When free-electron attachment to gas-phase P(NH₂) producing the atomic phosphorus anion and neutral NH₂ is calculated with PBE0-D3(BJ)//ωB97X-D3(BJ) (remark: not checked against measurements; a ground state's spin is unsure), the thermodynamic threshold (T = 0 K) is 2.42 eV. When a single N-for-O substitution in an amorphous oxide with cation composition In:Ga:Zn = 3:2:1 (on a host O site, original nearest neighbours Ga (1.85 Å), Ga (1.88 Å) and In (2.20 Å)) is calculated with HSE06 (relaxed in HSE06) (remark: a learned potential made the glass; not checked against measurements, and a related check on crystals missed; the RPA puts such levels lower in energy; one site in one model), the transition level (+1/-1) below Ec is 0.66 eV. We ran rev-vdW-DF2//r2SCAN+rVV10 on the reaction [C4H9O3P]H* + HfCl4 → [C4H9O3P]HfCl3* + HCl at a full inhibitor layer of butylphosphonic acid (bound by BuPO3H2 + OH* → PC4H10O3* + H2O; 3.4 per nm²) on amorphous MoO₃ with 4.1 OH/nm² (model of the native oxide on Mo) (supercell area of 1.46 nm²) (remark: not checked against measurements; from a constrained structure, not a true saddle; one patch of a glass that a learned potential made) and found that its transition-state energy relative to the separated reactants is -0.80 eV. When SrO⁻ → O⁻ + Sr (gas phase) is calculated with ωB97M-V//ωB97X-D3(BJ) (remark: not checked against measurements), the dissociation energy at 0 K is 3.20 eV. When MoCl5 adsorbed on a full inhibitor layer of hexafluoroacetylacetone (enol) (bound by Hhfac + OH* → C5HO2F6* + H2O; 2.7 per nm²) on amorphous Al₂O₃ with 7.2 OH/nm² (supercell area of 1.11 nm²) is calculated with rev-vdW-DF2//r2SCAN+rVV10 (remark: not checked against measurements; one patch of a glass that a learned potential made; the slab has a lower form), the molecular E_ads, negative for exothermic adsorption is -0.40 eV. We ran r2SCAN with HSE06 band edges on Ta on Hf's site in HfZrO4 in Cmmm (in the growth that favours it most, with chemical potentials relative to the elements of -0.09 eV for Ta and -2.83 eV for Hf) (remark: the host itself is unstable; the chemical potentials are unsure; not checked against measurements) and found that its formation energy at the VBM for charge state +1 is -3.99 eV, its formation energy at the VBM for charge state 0 is 0.45 eV, its formation energy at the VBM for charge state -1 is 5.37 eV, its formation energy at the VBM for charge state -2 is 10.27 eV, its formation energy at the VBM for charge state -3 is 15.26 eV and its defect formation enthalpy with the Fermi energy at midgap is -1.35 eV. When the reaction CF3COOH → C2HO2F3(CH3)* (in which the surface's Si-C bond parts, with what it took from the surface in brackets) on methylated a-SiO₂ (SiOCH model) with 2.8 Si-CH₃ and 1.4 OH per nm² (lateral cell area 1.45 nm², under 10 Pa of gas) is calculated with transition-state theory on rev-vdW-DF2//r2SCAN+rVV10 (remark: this method missed its lab check on sticking probabilities; one patch of a glass that a learned potential made; the slab may have a lower form; with estimated vibrations), the log10 of the surface reaction rate constant relative to the adsorbed state, k in s⁻¹, T = 250 °C is -13.9. When the reaction C2H6* → 2 CH3* on Mo/N-terminated β-Mo2N(001) is calculated with RPBE//rev-vdW-DF2 (remark: not checked against measurements), the ΔEr (each adsorbed species calculated separately) is 0.38 eV. When Cd-for-W substitution in a freestanding 2H-phase WSe₂ monolayer is calculated with rev-vdW-DF2 (remark: not checked against measurements), the neutral defect formation energy referenced to hcp Cd and bcc W is 4.56 eV. When AlCl₃ adsorption on clean Ia-3 In₂O₃(111) (coverage 0.56 × 10¹⁴ cm⁻², molecular state) is calculated with rev-vdW-DF2//r2SCAN+rVV10 (remark: not checked against measurements), the adsorption energy using one-half the total energy of free Al₂Cl₆ as the zero is -2.25 eV. When a Ga atom (bonded to 4 O; 3.43 Å from the defect) at interstitial H (charge +1; as a hydroxyl; nearest metals Ga at 2.5 Å, Ga at 2.5 Å, Ga at 2.7 Å, Ga at 2.7 Å and Ga at 2.8 Å) in amorphous indium gallium zinc oxide with an atomic ratio of In:Ga:Zn = 1:4:1 is calculated with HSE06 on r2SCAN geometries (remark: such values missed their lab check; a learned potential made the glass), the ⁷¹Ga quadrupole coupling C_Q (eQV_zz/h) is 17.3 MHz. We ran r2SCAN ΔSCF on r2SCAN+rVV10 geometries on an N atom (bonded to 3 F, and to Ti of the surface) of intact adsorbed NF3 on clean C54-TiSi₂(001) (at a coverage of 0.64/nm²) (remark: not checked against measurements; the thin slab distorts; the surface is metastable, as it has a lower form; at best metastable, as a reacted form is lower) and found that its XPS chemical shift of N 1s vs. N bonded to 3 F in NF₃(g) (adsorbate-free surface work function added) is -5.22 eV, its N 1s binding-energy shift excluding final-state relaxation, with the pre-adsorption surface work function added (reference: N bonded to 3 F in gas-phase NF₃) is 0.75 eV and its relaxation contribution to the N 1s chemical shift relative to N bonded to 3 F in the free NF₃ molecule, after addition of the adsorbate-free substrate's work function is -5.97 eV. When the gas-phase dissociation LaCl2(OMe)⁺ → LaCl(OMe)⁺ + Cl is calculated with ωB97M-V//ωB97X-D3(BJ) (remark: not checked against measurements), the dissociation energy at 0 K is 1.25 eV. When a neutral Ge atom on Si's site in clean Si(001)-(2×1) under +3.0% biaxial strain (surface supercell of 2.51 nm²) is calculated with r2SCAN+rVV10 (remark: this method missed its lab check), the segregation energy to the 6th atomic layer from the 9th (negative = energetically favored) is 0.00 eV. When gaseous MnI(CO) (name: carbonyliodomanganese) is calculated with ωB97M-V//ωB97X-D3(BJ), the ΔE for cation relaxation from the neutral equilibrium structure is -0.51 eV. We ran DFT-LDA on monoclinic (P21/c) ZrO2 with Nb on 12.5% of the cation sites and compensating vacancies on 3.12% of the cation sites (stress-free, one quasi-random Zr27Nb4O64 cell) (remark: not checked against measurements) and found that its energy relative to the polar orthorhombic Pca2_1 phase is -47.1 meV per formula unit. We ran r2SCAN meta-GGA on an O atom (bonded to 3 In and 1 Zn; 3.09 Å from the defect) at interstitial H (charge -1; as H on metal; nearest metals Zn at 1.6 Å, In at 2.1 Å, In at 2.9 Å, In at 3.0 Å and In at 3.1 Å) in amorphous In-Ga-Zn oxide (In:Ga:Zn = 4:2:3) (remark: such values missed their lab check; a learned potential made the glass; usually not the lowest form at this charge) and found that its ¹⁷O QCC (C_Q) is -1.73 MHz and its ηQ is 0.46. We ran r2SCAN-D4//PBE0-D3(BJ) on the gas-phase reaction ZrCl4(AsH3) → ZrCl4 + AsH3 (remark: not checked against measurements) and found that its bond dissociation enthalpy at 298 K is 25.5 kJ mol⁻¹. We ran r2SCAN on r2SCAN+rVV10 geometries on a surface Ru atom (bonded to 9 Ru, and to S of the adsorbate; level with the adsorbate-free surface's top heavy atom) beside reacted MeSO3H (split into CH3O2S (on Ru) and OH (on Ru)) on adsorbate-free Ru(0001) (at a coverage of 0.99/nm²) (remark: other products may be lower) and found that its Bader atomic charge q(Ru) in the electronic ground state is -0.01 e and its net Bader charge of the core-ionized ruthenium atom, core-hole charge included is -0.29 e. We ran ωB97M-V//ωB97X-D3(BJ) on the gas-phase dissociation Sn(OH)(acac)⁻ → Sn(OH)⁻ + acac (acac: acetylacetonato) (remark: not checked against measurements) and found that its dissociation energy at 0 K is 3.67 eV. We ran HSE06 on r2SCAN+rVV10 geometries on rock salt Ga0.75Sc0.25N with B on 2.08% of the cation sites (stress-free, one quasi-random Ga35Sc12BN48 cell) (remark: this method missed its lab check) and found that its calculated bandgap (counting any defect levels) is 2.8 eV. When Tc on Si's site in 4H-SiC in P63mc (on the quasi-cubic site of Si, net spin 2 μB at charge +1 and 1 μB at charge 0) is calculated with DD-r2SCAN (remark: such values missed their lab check), the E_rel (q = +1, from the q = 0 geometry) is 0.26 eV, the Huang–Rhys factor on the q = +1 potential energy surface, starting from the q = 0 structure is 4.2, the effective phonon frequency ħΩ for charge state +1 in the +1/0 configuration coordinate diagram is 50 meV, the E_rel (q = 0, from the q = +1 geometry) is 0.25 eV, the Huang–Rhys factor on the q = 0 potential energy surface, starting from the q = +1 structure is 4.0 and the effective phonon frequency ħΩ for charge state 0 in the +1/0 configuration coordinate diagram is 49 meV. We ran transition-state theory on rev-vdW-DF2//r2SCAN+rVV10 on the reaction N-H* + MoF6 → N-MoF5* + HF at a full inhibitor layer of acetic acid (bound by AcOH + NH2* → C2H3O2* + NH3; 4.3 per nm²), less one molecule per cell, on amorphous Si₃N₄ film surface with NH₂ and NH site densities of 4.3 and 4.3 nm⁻², respectively (lateral cell area 1.16 nm², under 10 Pa of gas) (remark: not checked against measurements; its edge-sharing tetrahedra may be unusually reactive; one patch of a glass that a learned potential made; the slab has a lower form; with estimated vibrations) and found that its Arrhenius activation energy for reaction from the adsorbed state (400 °C) is 1.16 eV, its log10 of the surface reaction rate constant relative to the adsorbed state, k in s⁻¹, T = 400 °C is 4.6, its log10 of the back-reaction rate constant in s⁻¹ at 400 °C is 2.7, its Arrhenius-form activation energy for release of the gaseous product from the surface at 400 °C is 0.34 eV, its log10 of the desorption rate constant of the gaseous product in s⁻¹ at 400 °C is 13.0 and its base-10 logarithm of the reactive sticking coefficient, 400 °C is -8.9. When C on Si's site next to interstitial F in diamond cubic Si in Fd-3m (charge 0, spin 1/2, about Cs symmetry, nucleus: Si with 1 F at 1.75 Å and 3 Si at 2.33 Å, 3.54 Å from the atom with the most spin) is calculated with r2SCAN on HSE06 geometries (remark: this charge is never the stable one; probably depends on the cell's size; the isotropic part lacks core polarization), the ²⁹Si a_iso is -22.0 MHz and the b(²⁹Si) (A∥ = a + 2b) is -1.12 MHz.